Within r2SCAN, Y3NiAg2In3 (P-62m) is found to have a field gradient Vzz (Y) of -1.85 ×10²¹ V/m², a field gradient's asymmetry (Y) of 0.42, a field gradient Vzz (Ni) of 2.83 ×10²¹ V/m², a field gradient's asymmetry (Ni) of 0.00, a quadrupole coupling size (Ni) of 11.1 MHz and a highest NQR line (Ni) of 5.54 MHz.

Within r2SCAN, La2Rh3IrP4 (P-4m2) is found to have a bulk modulus of 167 GPa.

Sr3P14 (P21/c) was studied in r2SCAN shifted to the HSE06 gap, where its refractive index at 589 nm (along b) equals 3.08, its refractive index at 589 nm (at 6° from c) equals 3.08 and its refractive index at 589 nm (nearly perpendicular to the bc plane) equals 3.24.

CuRhAsO6 (Cc) was studied in r2SCAN+U, where its electrons per atom (filled shells, Cu 3d) equals 9.1, its band centre from the valence band top (filled shells, Cu 3d) equals -3.95 eV, its electrons per atom (filled shells, Rh 4d) equals 6.8, its band centre from the valence band top (filled shells, Rh 4d) equals -3.78 eV, its electrons per atom (filled shells, As 4s) equals 0.7 and its band centre from the valence band top (filled shells, As 4s) equals -9.85 eV.

SrMgGaGe2 (I-4m2) was studied in r2SCAN, where its permittivity at 633 nm (ε1) equals 10 and its permittivity at 633 nm (ε2) equals 20.

Within r2SCAN, CaCoRuC2 (I-4m2) is found to have a reflectance (450 nm) of 37 %, a reflectance (550 nm) of 39 %, a reflectance (633 nm) of 42 % and a reflectance (650 nm) of 42 %.

Within r2SCAN+U, Ag2FeGaO4 (P-3m1) is found to have an electrons per atom (filled shells, Ga 4p) of 0.7, a band centre from the valence band top (filled shells, Ga 4p) of -4.49 eV, an electrons per atom (filled shells, O 2p) of 5.1 and a band centre from the valence band top (filled shells, O 2p) of -3.56 eV.

Within r2SCAN, Zr4AlC2P (P-6m2) is found to have a formation energy of -0.98 eV per atom.

Within r2SCAN, SrMgNi4 (F-43m) is found to have a states at the Fermi level of 0.70 per eV per atom.

AgAu5Zn4 (P4/mmm) was studied in r2SCAN, where its unscreened plasma energy of free electrons equals 8.55 eV, its least unscreened plasma energy over polarisations equals 7.73 eV, its plasmonic quality −ε1/ε2 at 633 nm equals 2.2, its sunlight absorbed by an opaque piece equals 17 %, its daylight through a 10 nm film equals 36 % and its width of hyperbolic range equals 0.00 eV.

Within r2SCAN+rVV10, C6H6Cl2CuN4 (P-1) is found to have a formation energy of -0.04 eV per atom.

Ba8PtIn2 (C2/m) was studied in r2SCAN, where its electrons per atom (filled shells, Ba 5p) equals 6.0, its band centre from the Fermi level (filled shells, Ba 5p) equals -14.54 eV, its electrons per atom (filled shells, Pt 5d) equals 9.5, its band centre from the Fermi level (filled shells, Pt 5d) equals -3.17 eV, its electrons per atom (filled shells, In 5s) equals 1.7 and its band centre from the Fermi level (filled shells, In 5s) equals -5.01 eV.

Within r2SCAN+U, NiAlF5 (Immm) is found to have a largest spin moment within a sphere of 1.75 μB.

Within r2SCAN, Co3SnB (Pm-3m) is found to have a magnetisation of 0.57 T and a spin polarisation at Fermi level of -14 %.

Within r2SCAN, CaLaNi2 (Amm2) is found to have a formation energy of -0.17 eV per atom.

Within HSE06, Cs2Rb4Zn2O5 (C2/m) is found to have a computed band gap of 2.99 eV.

Within r2SCAN, the 119Sn Mössbauer spectrum of Sr2Cu3ZnSn4 (P-4m2) is found to have a mean isomer shift against CaSnO3 or SnO2 of 1.94 mm/s.

Within r2SCAN, LaYCo6 (R3m) is found to have a formation energy of -0.01 eV per atom.

Within r2SCAN, K3PdIn2O6 (C2/m) is found to have a formation energy of -1.51 eV per atom.

Within r2SCAN, ScAgZnSn (Pmmm) is found to have a field gradient Vzz (Sc) of 0.48 ×10²¹ V/m², a field gradient's asymmetry (Sc) of 0.73, a quadrupole coupling size (Sc) of 2.54 MHz, a highest NQR line (Sc) of 0.513 MHz, a field gradient Vzz (Ag) of -1.29 ×10²¹ V/m² and a field gradient's asymmetry (Ag) of 0.92.

FeRuAlSi (F-43m) was studied in r2SCAN, where its reflectance (450 nm) equals 37 %, its reflectance (550 nm) equals 46 %, its reflectance (633 nm) equals 44 % and its reflectance (650 nm) equals 43 %.

Within r2SCAN+rVV10, C6H3F3 (C2/c) is found to have a mean Bader basin volume (C) of 9.5 Å³, a mean Bader basin volume (H) of 6.1 Å³ and a mean Bader basin volume (F) of 16.0 Å³.

Within r2SCAN+U, Ba2CoMoO6 (Fm-3m) is found to have a quadrupole coupling size (Co) of 98.4 MHz, a highest NQR line (Co) of 21.1 MHz, a field gradient Vzz (Mo) of -0.069 ×10²¹ V/m², a field gradient's asymmetry (Mo) of 0.98, a quadrupole coupling size (Mo) of 0.037 MHz and a highest NQR line (Mo) of 0.010 MHz.

Within r2SCAN, AgAlSeS (Cc) is found to have a bulk over shear modulus of 3.30, a longitudinal sound speed of 4.45 km/s, a transverse sound speed of 2.07 km/s, a mean sound speed of 2.33 km/s, a Debye temperature of 244 K and a minimum lattice thermal conductivity of 0.59 W/(m K).

Within r2SCAN, BaTiSeS2 (C2221) is found to have a field gradient Vzz (Ba) of 4.72 ×10²¹ V/m², a field gradient's asymmetry (Ba) of 0.42, a quadrupole coupling size (Ba) of 26.9 MHz, a highest NQR line (Ba) of 13.9 MHz, a field gradient Vzz (Ti) of -3.41 ×10²¹ V/m² and a field gradient's asymmetry (Ti) of 0.61.

Gd2InSbO7 (Imma) was studied in r2SCAN, where its sizes of spin moments (with spin-orbit coupling, Gd) equals 6.82 μB.

Within r2SCAN, BiO2 (I4/m) is found to have a mean Bader basin volume (Bi) of 16.7 Å³ and a mean Bader basin volume (O) of 16.5 Å³.

Within r2SCAN, YPdF6 (P-1) is found to have a mean Bader charge (Y) of 2.43 e, a mean Bader charge (Pd) of 1.68 e and a mean Bader charge (F) of -0.68 e.

BaRhPdIn2 (P4/nmm) was studied in r2SCAN, where its permittivity at 633 nm (ε1) equals -8.9 and its permittivity at 633 nm (ε2) equals 16.

C18H26N4O10S2 (P-1) was studied in r2SCAN + spin-orbit coupling, where its valence spin splitting equals 0.00 meV, its valence spin splitting coefficient α equals 0.00 eV Å, its conduction spin splitting equals 0.00 meV and its conduction spin splitting coefficient α equals 0.00 eV Å.

La2Rh2PtSi3 (Amm2) was studied in r2SCAN, where its bulk modulus equals 136 GPa.

K4TlI5 (I4/mmm) was studied in r2SCAN+rVV10, where its nearest neighbours (K–I) equals 3.48 Å and its nearest neighbours (Tl–I) equals 3.50 Å.